[RPBE] diffusion of the interstitial O along the coincidence interface of C54 TiSi2(001) with bcc Ta(110), matched at 6:15 surface cells, rotated by 10.7°, Ta strained by 1.6% and 0.2%, with a the shortest axis and c the longest (remark: the same calculation in r2SCAN missed its lab check; an idealized interface; the defect probably lies lower away from the interface): segregation energy of the defect from the TiSi2 lattice interior (negative = trapped at the boundary) = -2.55 eV
[r2SCAN meta-GGA] diffusion of C_i along the (011) twin interface in TiSi2 (Strukturbericht C54), axis convention a < b < c (shortest to longest) (remark: not checked against measurements): segregation energy of the defect from the TiSi2 lattice interior (negative = trapped at the boundary) = -0.14 eV
[RPBE+D4] diffusion of the interstitial O along the coincidence interface of C54 TiSi2(001) with two sheets of graphene, matched at 1:4 surface cells, rotated by 0.1°, graphene strained by -2.8% and -3.4%, with a the shortest axis and c the longest (remark: the same calculation in r2SCAN missed its lab check; an idealized interface; its electronic state is unsure; its dispersion energy is unsure): segregation energy of the defect from the TiSi2 lattice interior (negative = trapped at the boundary) = -2.86 eV